1. gaseous RuCp(SiH3)(CO)2, name: dicarbonyl(cyclopentadienyl)(silyl)ruthenium: ωB97X-D3(BJ) ZPE 3.522 eV